DFT results

crystal, symmetry, system, functional, result
LaInSe2, Pmc21, -, PET-OMat-S (machine-learned potential), mean atomic volume 27.0 Å3/atom
tantalum dioxide(001) slab, P21/c, 10.1 Å film, r²SCAN+rVV10, EA 3.74 eV